Calculated properties

According to DFT-PBE, LiFe6Ge4 (R-3m, no. 166) has a magnetic moment of 0.00 μB/atom.
At the DFT-r2SCAN level, EuPtTlSn (Cmc2_1, no. 36) shows a largest atomic moment of 6.83 μB, a magnetisation of 0.84 T, a size of the spin polarisation at Fermi level of 27 % and a lead of parallel spins over the best other order of 4 meV per magnetic atom.
According to mBJ, Tl2Hg3Se4 (C2/c, no. 15) has a calculated excess of the least direct gap over the band gap in mBJ of 0.14 eV.
According to DFT-r2SCAN, Y2MgS3F2 (I4/mmm, no. 139) has a formation energy of -2.88 eV/atom.